Calculated properties

crystal; system; functional; remark; result
C at the asymmetric 52.2° grain boundary (3 -4 0)/(2 -11 10) (Σ75) in fcc Rh; lowest arrangement found, 3.69 solute atoms per nm²; LAK + Landauer transport; the same calculation in r2SCAN missed its lab check on pure metals' clean boundaries; "change in specific resistance relative to the clean grain boundary 0.066 fΩ m²; specific resistance (resistance × area) 0.469 fΩ m²; average electron reflection coefficient, incident from the (3 4̄ 0) grain 52.6 %; average electron reflection coefficient, incident from the (2 1̄1 10) grain 52.2 %; area-normalised Landauer conductance, G/A 1.116 ×10¹⁵ S/m²"
the reaction SiIOH* → SiOH* + I* on Ru/Si-terminated CsCl-type RuSi(110); -; rev-vdW-DF2; -; "d_TS(Si-I), breaking bond 2.69 Å; magnitude of the TS imaginary frequency with the slab atoms held fixed 29 cm-1; Bader charge on the adsorbate in the transition state (net) 0.18 e; zero-point energy correction to the forward activation energy -0.01 eV"
polar orthorhombic (Pca21) Hf0.75Zr0.25O2 with uncompensated vacancies on 1.56% of the O sites; stress-free, one quasi-random Hf24Zr8O63 cell; r2SCAN+rVV10; -; "average Z*_Born(Hf) 5.26 e; average Z*_Born(Zr) 5.05 e; average Z*_Born(O) -2.64 e"
amorphous InGaZnO4; "O atom (bonded to 1 In and 3 Zn; 3.86 Å from the defect) at an O vacancy holding one H (charge -1; as H on metal; the missing O was bonded to 1 Ga and 2 Zn; nearest metals Ga at 1.7 Å, Zn at 1.9 Å, Zn at 2.1 Å, Ga at 3.2 Å and Ga at 3.6 Å)"; LAK on r2SCAN geometries; "such values missed their lab check; a learned potential made the glass; it may ionize in a larger cell; metals trap two of the electrons, and in HSE06 such forms are almost never as stable as charge +1"; oxygen-17 quadrupolar coupling C_Q -2.40 MHz